First-principles data

At the PBEsol level, ScIn$_{4}$GaN$_{6}$ (#12) (-2.4% equibiaxial strain in (001), other strain components zero) (remark: doubtful) shows a hole effective mass (harmonic mean over directions) of 0.489 m₀.
According to GFN1-xTB (tight binding), W$_{2}$Mo$_{2}$S$_{7}$Se (#8) (remark: doubtful) has a hole effective mass (harmonic mean over directions) of 1.438 m₀.
At the r2SCAN level, orthorhombic magnesium silicon nitride shows a hole effective mass (harmonic mean over directions) of 1.411 m₀.
According to PBE, W$_{3}$MoO$_{12}$ (#25) (biaxial ε$_{∥}$ = +2.25%, (001) plane) (remark: doubtful) has a hole effective mass (harmonic mean over directions) of 1.770 m₀ and an energy relative to the unstrained structure of 18.23 meV per atom.
At the PBEsol level, Si3GeO8 (R-3) (-1.5% biaxial strain in the (0001) plane) (remark: doubtful) shows a hole effective mass (harmonic mean over directions) of 1.321 m₀.
At the PBE level, TaNb$_{3}$N$_{4}$ (#5) (remark: doubtful) shows a hole effective mass (harmonic mean over directions) of 0.803 m₀.
According to PBEsol, Cd$_{3}$ZnTe$_{2}$Se$_{2}$ (#6) (biaxial ε$_{∥}$ = -0.75%, (001) plane) has a hole effective mass (harmonic mean over directions) of 0.157 m₀, an energy relative to the unstrained structure of 0.856 meV per atom and an average in-plane normal stress (+ tensile, − compressive) of -0.557 GPa.
According to revTPSS, InAlN$_{2}$ (#160) (+0.8% [0001] uniaxial strain) (remark: doubtful: the gap is so narrow that the bands may be inverted) has a hole effective mass (harmonic mean over directions) of 0.206 m₀.
At the r²SCAN+D3(BJ) level, Cd$_{4}$ZnHgTe$_{6}$ (#6) shows a hole effective mass (harmonic mean over directions) of 0.178 m₀.
At the PBE level, Sr$_{3}$MgNb$_{2}$O$_{9}$ (strontium magnesium niobate) (#164) (-0.5% [11-20] uniaxial strain) (remark: doubtful) shows a hole effective mass (harmonic mean over directions) of 1.278 m₀.
According to LDA, La$_{2}$GaInO$_{6}$ (#123) (remark: doubtful) has a hole effective mass (harmonic mean over directions) of 0.601 m₀.
According to PBE, AgAlSSe (#9) (+1.5% equibiaxial strain in (010), other strain components zero) has a hole effective mass (harmonic mean over directions) of 0.501 m₀, an energy relative to the unstrained structure of 3.954 meV per atom and an average in-plane normal stress (+ tensile, − compressive) of 1.812 GPa.